Simulation summary

cubic V14PdIr (Pm-3m) was studied in HISS, where its formation energy referenced to the Im-3m phases of V7Ir and V7Pd equals -7.080 meV/atom.